Simulation summary

PET-OMat-S (machine-learned potential) run on MoSiC2 (P3m1) finished: frequency of the lowest Γ-point optical mode (negative values denote imaginary frequencies) = 67.00 cm^-1
DFT (PBEsol) run on wurtzite ZnS (P63mc), -2.4% biaxial strain in the (0001) plane finished: (0001) out-of-plane strain = 1.527 %
PBE+U run on Ni2N2O7 (C2/m) finished: largest single-site spin moment (m_max) = 1.800 μB
PET-OMat-S+D3(BJ) (machine-learned potential) run on AlInN2 (P-4m2) finished: frequency of the lowest Γ-point optical mode (negative values denote imaginary frequencies) = 204.1 cm^-1